Simulation summary

Formula, Symmetry, Theory, Remark, Result
Li2CuPS4, I-4, LDA, doubtful, me* 0.99 m_e
Y3CuAl5, P-62m, r²SCAN, -, mass per unit volume 4.234 g/cm^3; average nearest-neighbor distance 2.765 Å; lattice constant a 6.987 Å; cell length c 4.315 Å; average nearest-neighbor distance at the 9-coordinate Cu site 2.757 Å